DFT results

Crystal; Theory; log10(k1/s⁻¹), forward step, T = 200 °C; log10(k1/s⁻¹), forward step, T = 300 °C; log10(k1/s⁻¹), forward step, T = 400 °C; log₁₀(k_−1/s⁻¹), reverse step, per site with θ = 1 for each reacting adsorbate, T = 300 °C
CH3C(C)N* → CH3CC* + N* on Co(0001); harmonic transition-state theory on RPBE//rev-vdW-DF2; 3.8; 5.5; 6.8; 3.6